Computed values

NbNiSi in P4₂/mmc, #131 by GGA-PBE → bulk modulus 159 GPa
ordered W₀.₅Mo₀.₅O₃ in Amm2, #38, 2D form, 2-layer by rev-vdW-DF2 → cleavage energy 0.30 J/m²
NiAuSn₂(112̄0) in P3̄m1, #164, 6.3 Å thick layer by GGA-PBE → work function 4.26 eV
RuIr₃O₈ in Cmmm, #65, F on the O site (F_O) (site 1 of 3), dopant: F, 12.5% by GGA-PBEsol → lattice constant a 6.459 Å, lattice constant b 6.328 Å, lattice constant c 6.317 Å, mean distance from the doped site to its 3 nearest neighbours 2.083 Å, change in volume per atom 2.198 %